Computed values

Q: What does rev-vdW-DF2//PBE0-D3(BJ) give for the gas-phase reaction (CH3)3CNH2 → CH3C(CH2)CH3 + NH3 (remark: the same calculation in ωB97M-V missed its lab check on main-group barriers)?
A: The ΔH‡(298 K), single step is 261.6 kJ mol⁻¹.